DFT results

low-density a-InGaZnO4 model with ρ = 5.53 g·cm⁻³, O atom (bonded to 4 In; 3.97 Å from the defect) at interstitial H (charge +1; as a hydroxyl; nearest metals Ga at 2.4 Å, In at 2.7 Å, Ga at 2.8 Å, Zn at 2.9 Å and In at 3.5 Å) by DFT (r2SCAN) (remark: such values missed their lab check; a learned potential made the glass) → ¹⁷O quadrupolar coupling constant C_Q 2.15 MHz, ηQ 0.42